With r2SCAN meta-GGA, we obtain for SrPd3As (P4/nmm) a shear modulus of elasticity of 36.3 GPa, an elastic modulus (E) of 97.0 GPa, a Poisson's ratio of 0.34, a theoretical density of 8.17 g/cc, a B of 95.8 GPa and a universal elastic anisotropy index of 0.51.